DFT results

When K$_4$CdSb$_2$ (#166) is calculated with PBEsol, the average electron effective mass is 0.22 m_e. When perovskite potassium tantalate (-2.4% biaxial strain in the (001) plane) is calculated with PBEsol, the average electron effective mass is 0.37 m_e. When unstrained KTaO3 (perovskite, Pm-3m) is measured, the electron mass is 0.8 m_e (density-of-states, Seebeck coefficient). When InP (indium phosphide) (+3% uniaxial strain along [001]) is calculated with SCAN, the average electron effective mass is 0.07 m_e. As measured, unstrained InP (F-43m) has an electron mass of 0.077 m_e (conductivity). We ran WC on BN (F-43m) (-1% biaxial strain in the (110) plane) and found that its average electron effective mass is 0.38 m_e. When ScInN2 (R3m) is calculated with PW91, the average electron effective mass is 0.21 m_e. When B1 strontium sulfide (+1% uniaxial strain along [001], other dimensions held) is calculated with LAK (remark: doubtful), the average electron effective mass is 0.44 m_e. When half-Heusler TiNiSi (+2.4% uniaxial strain along [001], other dimensions held) is calculated with TASK (remark: doubtful), the average electron effective mass is 0.96 m_e. We ran LDA on HgCd$_2$S$_3$ (#156) (on the lattice of HgZn2S3) and found that its average electron effective mass is 0.07 m_e.